C9H6BrNO (P21/c) was studied in r2SCAN+rVV10, where its formation energy equals 0.01 eV per atom.